Simulation summary

LaCu₂Si₂ (100) (I4/mmm), t_film = 6.2 Å; r2SCAN+rVV10; DOS within ~0.2 eV of EF 0.493 states/eV per atom
TiGeSi (110) (F222), t_film = 4.3 Å; DFT (PBE); WF 3.81 eV
Hf₂Au (001) (I4/mmm), t_film = 5.8 Å; DFT (r2SCAN); WF 3.92 eV
PbSi₂C₂Sn (Cm); DFT (PBEsol); atomic volume 18.0 Å³ per atom